When Fe2WCSn (P4/mmm) (+2% biaxial strain in the (001) plane) is calculated with DFT-PBEsol (remark: doubtful), the magneto-crystalline anisotropy energy per atom (positive values indicate an easy axis) is 0.291 meV atom⁻¹ and the E_MCA/V (easy axis positive) is 3.563 MJ/m³. When MnPt2Al (Cmmm) is calculated with DFT-PBEsol (remark: not the ground state; doubtful), the magneto-crystalline anisotropy energy per atom (positive values indicate an easy axis) is -0.008 meV atom⁻¹ and the E_MCA/V (easy axis positive) is -0.088 MJ/m³. When intermetallic FePt₆Cu (P4/mmm) is calculated with DFT-PBEsol (remark: doubtful), the magneto-crystalline anisotropy energy per atom (positive values indicate an easy axis) is 0.103 meV atom⁻¹ and the E_MCA/V (easy axis positive) is 1.161 MJ/m³. We ran DFT (LDA) on Co2MnPd (P4/nmm) (remark: doubtful) and found that its magneto-crystalline anisotropy energy per atom (positive values indicate an easy axis) is -0.133 meV atom⁻¹ and its E_MCA/V (easy axis positive) is -1.875 MJ/m³. We ran DFT-PBEsol on intermetallic Mn₂PtPd (Pmmm) (remark: not the ground state; doubtful) and found that its magneto-crystalline anisotropy energy per atom (positive values indicate an easy axis) is -0.276 meV atom⁻¹ and its E_MCA/V (easy axis positive) is -3.073 MJ/m³. When Rh5Co (P-3m1) (-0.5% biaxial strain in the (0001) plane) is calculated with rVV10 (remark: doubtful: differences from other cells or methods may come from unequal k-meshes, smearings or other settings), the magneto-crystalline anisotropy energy per atom (positive values indicate an easy axis) is 0.025 meV atom⁻¹ and the E_MCA/V (easy axis positive) is 0.284 MJ/m³. When intermetallic VIrCoNi (Pmmm) is calculated with DFT (LDA) (remark: doubtful), the magneto-crystalline anisotropy energy per atom (positive values indicate an easy axis) is -0.026 meV atom⁻¹ and the E_MCA/V (easy axis positive) is -0.369 MJ/m³. When MnIrCoAl (P4/nmm) (+0.8% uniaxial strain along [001]) is calculated with DFT-PBEsol (remark: doubtful), the magneto-crystalline anisotropy energy per atom (positive values indicate an easy axis) is 0.308 meV atom⁻¹ and the E_MCA/V (easy axis positive) is 3.946 MJ/m³. We ran rVV10 on MnTaMoIr (P-43m) and found that its magneto-crystalline anisotropy energy per atom (positive values indicate an easy axis) is 0.000 meV atom⁻¹, its E_MCA/V (easy axis positive) is 0.000 MJ/m³, its orbital part of the moment on the most strongly magnetic element is 0.080 Bohr magnetons, its total-energy difference E − E(ordered F4̄3m) is 12.50 meV atom⁻¹, its ν_H is 0.329 and its longitudinal sound velocity v_l (polycrystalline) is 4.893 km s⁻¹. When intermetallic CoPd₃ (R3̄m) (at 10 GPa) is calculated with DFT-PBEsol (remark: doubtful), the magneto-crystalline anisotropy energy per atom (positive values indicate an easy axis) is 0.188 meV atom⁻¹ and the E_MCA/V (easy axis positive) is 2.293 MJ/m³. In experiments on Co0.25Pd0.75 (alloy, Fm-3m), the magnetic anisotropy constant is 0.07 MJ/m³ (perpendicular film anisotropy Ku = MsHk/2, 50 nm sputtered film on MgO seed, nominal composition, approximate). We ran DFT-PBEsol on intermetallic Ir₃Co (I4/mmm) (remark: doubtful) and found that its magneto-crystalline anisotropy energy per atom (positive values indicate an easy axis) is -0.453 meV atom⁻¹ and its E_MCA/V (easy axis positive) is -5.497 MJ/m³. When intermetallic VMnCoPt (Pmmm) is calculated with DFT (LDA), the magneto-crystalline anisotropy energy per atom (positive values indicate an easy axis) is -0.160 meV atom⁻¹, the E_MCA/V (easy axis positive) is -2.190 MJ/m³, the orbital part of the moment on the most strongly magnetic element is 0.024 Bohr magnetons, the ν_H is 0.242, the longitudinal sound velocity v_l (polycrystalline) is 6.267 km s⁻¹ and the isotropic aggregate V_S is 3.654 km s⁻¹. When Co3Pt5 (P4/mmm) is calculated with DFT-PBEsol (remark: doubtful), the magneto-crystalline anisotropy energy per atom (positive values indicate an easy axis) is -0.107 meV atom⁻¹ and the E_MCA/V (easy axis positive) is -1.270 MJ/m³. When intermetallic FePt₃ (I4/mmm) is calculated with DFT-PBEsol (remark: not the ground state; doubtful), the magneto-crystalline anisotropy energy per atom (positive values indicate an easy axis) is 0.253 meV atom⁻¹. We ran GAM on HfMnCoPt (Pmmm) (on the lattice of VMnCoPt) (remark: doubtful) and found that its magneto-crystalline anisotropy energy per atom (positive values indicate an easy axis) is -0.198 meV atom⁻¹, its E_MCA/V (easy axis positive) is -2.621 MJ/m³ and its orbital part of the moment on the most strongly magnetic element is -0.004 Bohr magnetons. When PtCo2PdNi4 (P-4m2) is calculated with DFT-PBEsol (remark: doubtful), the magneto-crystalline anisotropy energy per atom (positive values indicate an easy axis) is 0.039 meV atom⁻¹ and the E_MCA/V (easy axis positive) is 0.538 MJ/m³. We ran DFT (LDA) on the tungsten manganese indium boride WMn₂InB₄ (Pmmm) (remark: doubtful) and found that its magneto-crystalline anisotropy energy per atom (positive values indicate an easy axis) is -0.003 meV atom⁻¹, its E_MCA/V (easy axis positive) is -0.058 MJ/m³ and its orbital part of the moment on the most strongly magnetic element is 0.006 Bohr magnetons. When intermetallic Fe₆NiIrAl₈ (I4/mmm) is calculated with DFT-PBEsol (remark: doubtful), the magneto-crystalline anisotropy energy per atom (positive values indicate an easy axis) is -0.021 meV atom⁻¹ and the E_MCA/V (easy axis positive) is -0.284 MJ/m³. We ran DFT (LDA) on ordered FeIr₂Ga₀.₅Al₀.₅ (P4/mmm) (remark: doubtful) and found that its magneto-crystalline anisotropy energy per atom (positive values indicate an easy axis) is -0.020 meV atom⁻¹ and its E_MCA/V (easy axis positive) is -0.251 MJ/m³. We ran DFT (LDA) on intermetallic CoAu₅ (P4/mmm) (+1.5% biaxial strain in the (001) plane) (remark: doubtful) and found that its magneto-crystalline anisotropy energy per atom (positive values indicate an easy axis) is 0.071 meV atom⁻¹ and its E_MCA/V (easy axis positive) is 0.716 MJ/m³. We ran DFT (LDA) on intermetallic Nb₂Co₄Pt₃ (P3̄m1) (remark: doubtful) and found that its magneto-crystalline anisotropy energy per atom (positive values indicate an easy axis) is -0.315 meV atom⁻¹, its E_MCA/V (easy axis positive) is -3.872 MJ/m³ and its orbital part of the moment on the most strongly magnetic element is 0.007 Bohr magnetons. When the hafnium zirconium cobalt silicide HfZrCoSi₂ (I4̄m2) is calculated with DFT-PBEsol (remark: doubtful), the magneto-crystalline anisotropy energy per atom (positive values indicate an easy axis) is 0.061 meV atom⁻¹. When CrCu5 (Cmmm) is calculated with DFT-PBEsol (remark: doubtful), the magneto-crystalline anisotropy energy per atom (positive values indicate an easy axis) is -0.011 meV atom⁻¹ and the E_MCA/V (easy axis positive) is -0.144 MJ/m³. We ran DFT-PBEsol on intermetallic MoCrPt₆ (P4/mmm) (remark: doubtful) and found that its magneto-crystalline anisotropy energy per atom (positive values indicate an easy axis) is 0.080 meV atom⁻¹.